Ti ad-cluster of 4 atoms on a freestanding MoS2 sheet one layer thick, lacking one in 16 of its top S atoms, unreacted with the surface / r2SCAN+rVV10 (remark: this method missed its lab check; rests on an intact structure that is metastable against reacting with the surface; the flat form isn't level) / energy of the heaped or upright form less the flat-lying form 0.98 eV
Ta_3/ML-WS2 (ML = monolayer), unreacted with the surface / r2SCAN+rVV10 (remark: this method missed its lab check; rests on an intact structure that is metastable against reacting with the surface) / energy of the heaped or upright form less the flat-lying form 1.40 eV
supported Cu2 cluster on SiO2(101) in the α-cristobalite phase (NH2 density 4.9 nm⁻²), unreacted with the surface / HSE06+D3(BJ)//r2SCAN+rVV10 (remark: the same calculation in r2SCAN+rVV10 missed its lab check; may include a change of the surface itself; the surface is metastable, as it has a lower form) / energy of the heaped or upright form less the flat-lying form 0.07 eV
Ag_5 cluster adsorbed on Cu(100), unreacted with the surface / r2SCAN+rVV10 (remark: this method missed its lab check; a larger cell may hold a lower, longer shape) / energy of the heaped or upright form less the flat-lying form 0.71 eV
Ti4 cluster adsorbed on clean ZrN(100), unreacted with the surface / DFT-PBEsol (remark: the same calculation in r2SCAN+rVV10 missed its lab check; its magnetic state differs between methods) / energy of the heaped or upright form less the flat-lying form 2.88 eV
Rh_6 cluster on the clean wurtzite ZnO(10-10) surface, unreacted with the surface / rev-vdW-DF2 (remark: the same calculation in r2SCAN+rVV10 missed its lab check; rests on an intact structure that is metastable against reacting with the surface; the flat form isn't level) / energy of the heaped or upright form less the flat-lying form -0.54 eV
Ru_3 cluster adsorbed on W(110), unreacted with the surface / RPBE (remark: the same calculation in r2SCAN+rVV10 missed its lab check) / energy of the heaped or upright form less the flat-lying form 3.50 eV
a 3-atom W cluster on TiN(111), with a full layer of NH in the places of the next N, unreacted with the surface / r2SCAN+rVV10 (remark: this method missed its lab check; rests on an intact structure that is metastable against reacting with the surface; an idealized termination) / energy of the heaped or upright form less the flat-lying form -3.29 eV